DFT results

We ran r²SCAN+rVV10 on a single Zr adatom on Cu(110) (remark: the adatom is metastable, as it's lower once it enters or rearranges the surface) and found that its exchange-reaction energy with a surface atom is -0.666 eV.